Task: estimate the LAK result for FeMnLaSi2 (space group I-4m2).
Answer: density of states within about 0.2 eV of the Fermi level 0.602 states/eV per atom, spin polarisation near the Fermi level -47.70 % and largest spin moment on one atom 3.665 μB